alpha-alumina (#167), Ca_Al–Cuᵢ center, spin-1 center in the +2 charge state, symmetry close to C1 by DD-PBE0 on HSE06 geometries -> net spin on all the Al atoms -0.01 electrons, net spin on all the Ca atoms 0.00 electrons, net spin on all the Cu atoms 1.05 electrons, net spin on all the O atoms 0.97 electrons
aluminum nitride (AlN), Hf_Al–S_N center, net charge +1, electron spin 1/2, roughly Cs local symmetry by r²SCAN on HSE06 geometries -> net spin on all the Al atoms 0.21 electrons, net spin on all the Hf atoms 0.50 electrons, net spin on all the N atoms 0.21 electrons, net spin on all the S atoms 0.08 electrons